First-principles data

r²SCAN+rVV10 predicts that Ba<sub>2</sub>SiTe<sub>4</sub> [No. 11] (remark: without LO-TO splitting) has a highest Γ-point phonon frequency of 363 cm^-1.